Simulation summary

- O-deficient, Ba-doped monoclinic ZrO$_{2}$ (P21/c), 9.38% of cation sites holding Ba and 4.69% of O sites empty for charge neutrality, stress-free, one quasi-random Zr29Ba3O61 cell: r2SCAN+rVV10 monoclinic cell angle 97.8 deg, unit-cell volume per cation site 36.12 Å³
- monoclinic (P21/c) HfO2 with La on 12.5% of the cation sites and compensating vacancies on 3.12% of the O sites, with the dopants clustered on neighbouring sites, stress-free, Hf28La4O62 cell: r2SCAN+rVV10 monoclinic cell angle 97.3 deg, unit-cell volume per cation site 35.62 Å³
- HfO$_{2}$ in the monoclinic P21/c phase with cation-site fractions of 3.12% Y and 3.12% Sc and a compensating O-site vacancy fraction of 1.56%, stress-free, one quasi-random Hf30YScO63 cell: r2SCAN+rVV10 monoclinic cell angle 99.2 deg, unit-cell volume per cation site 34.42 Å³
- monoclinic (P21/c) HfO2 with Mn on 6.25% of the cation sites and compensating vacancies on 3.12% of the O sites, stress-free, one quasi-random Hf30Mn2O62 cell: r2SCAN+rVV10 monoclinic cell angle 99.1 deg, unit-cell volume per cation site 34.28 Å³, total spin magnetic moment per cell, from a ferromagnetic starting configuration 10 μB
- HfO$_{2}$ with the monoclinic P21/c structure and dual cation substitution by Ca (3.12%) and Nb (6.25%), stress-free, one quasi-random Hf29Nb2CaO64 cell: r2SCAN+rVV10 monoclinic cell angle 99.2 deg, unit-cell volume per cation site 34.23 Å³
- O-deficient, Nd-doped monoclinic HfO$_{2}$ (P21/c), 12.5% of cation sites holding Nd and 3.12% of O sites empty for charge neutrality, stress-free, one quasi-random Hf28Nd4O62 cell: r2SCAN+rVV10 monoclinic cell angle 98.6 deg, unit-cell volume per cation site 35.41 Å³
- O-deficient, Be-doped monoclinic HfO$_{2}$ (P21/c), 6.25% of cation sites holding Be and 3.12% of O sites empty for charge neutrality, stress-free, one quasi-random Hf30Be2O62 cell: r2SCAN+rVV10 monoclinic cell angle 99.6 deg, unit-cell volume per cation site 34.26 Å³
- monoclinic (P21/c) HfO2 with Ca on 6.25% of the cation sites and compensating vacancies on 3.12% of the O sites, clamped to the polar phase's (001) plane at +2% biaxial strain, in its own lowest orientation, one quasi-random Hf30Ca2O62 cell: r2SCAN+rVV10 monoclinic cell angle 99.3 deg, unit-cell volume per cation site 34.70 Å³, average biaxial film stress σ$_{f}$ (compressive negative) -0.2 GPa